Computed values

Calculations on the gas-phase reaction GaMe2(NiPr2) → GaHMe2 + iPrN=CMe2 with transition-state theory on ωB97M-V//PBE0-D3(BJ) (remark: not checked against measurements) yield a log10 of the high-pressure rate constant in s⁻¹ (200 °C) of -2.5, a log10 of the high-pressure rate constant in s⁻¹ (300 °C) of 0.2 and a log10 of the high-pressure rate constant in s⁻¹ (400 °C) of 2.2.

Calculations on the gas-phase reaction PH2(NMe2) → PH + HNMe2 with transition-state theory on ωB97M(2)//PBE0-D3(BJ) (remark: not checked against measurements; the products need a change of spin) yield a log10 of the high-pressure rate constant in s⁻¹ (200 °C) of -11.0, a log10 of the high-pressure rate constant in s⁻¹ (300 °C) of -6.8 and a log10 of the high-pressure rate constant in s⁻¹ (400 °C) of -3.8.

With transition-state theory on CCSD(T)//PBE0-D3(BJ), we obtain for the gas-phase reaction Li(OiPr) → Li(OH) + propene (remark: not checked against measurements) a log10 of the high-pressure rate constant in s⁻¹ (200 °C) of -13.8, a log10 of the high-pressure rate constant in s⁻¹ (300 °C) of -9.1 and a log10 of the high-pressure rate constant in s⁻¹ (400 °C) of -5.7.

Calculations on the gas-phase reaction GaH2(NHMe) → GaH + MeNH2 with transition-state theory on ωB97M-V//PBE0-D3(BJ) (remark: not checked against measurements) yield a log10 of the high-pressure rate constant in s⁻¹ (200 °C) of -15.7, a log10 of the high-pressure rate constant in s⁻¹ (300 °C) of -10.6 and a log10 of the high-pressure rate constant in s⁻¹ (400 °C) of -7.0.

Calculations on the gas-phase reaction GeCl3(NHEt) → GeHCl3 + HN=CHMe with transition-state theory on r²SCAN-D4//PBE0-D3(BJ) (remark: not checked against measurements) yield a log10 of the high-pressure rate constant in s⁻¹ (200 °C) of -16.1, a log10 of the high-pressure rate constant in s⁻¹ (300 °C) of -11.0 and a log10 of the high-pressure rate constant in s⁻¹ (400 °C) of -7.4.

Calculations on the gas-phase reaction SiMe3(nPr) → SiHMe3 + propene with transition-state theory on ωB97M(2)//PBE0-D3(BJ) (remark: not checked against measurements) yield a log10 of the high-pressure rate constant in s⁻¹ (200 °C) of -27.2, a log10 of the high-pressure rate constant in s⁻¹ (300 °C) of -20.1 and a log10 of the high-pressure rate constant in s⁻¹ (400 °C) of -15.1.

With transition-state theory on r²SCAN-D4//PBE0-D3(BJ), we obtain for the gas-phase reaction Hf(MeCp)(OtBu)3 → Hf(MeCp)(OH)(OtBu)2 + Me2C=CH2 (remark: not checked against measurements) a log10 of the high-pressure rate constant in s⁻¹ (200 °C) of -12.1, a log10 of the high-pressure rate constant in s⁻¹ (300 °C) of -7.7 and a log10 of the high-pressure rate constant in s⁻¹ (400 °C) of -4.5.

Calculations on the gas-phase reaction InCl2(NEtMe) → InHCl2 + MeN=CHMe with transition-state theory on CCSD(T)//PBE0-D3(BJ) (remark: not checked against measurements) yield a log10 of the high-pressure rate constant in s⁻¹ (200 °C) of -3.7, a log10 of the high-pressure rate constant in s⁻¹ (300 °C) of -0.7 and a log10 of the high-pressure rate constant in s⁻¹ (400 °C) of 1.4.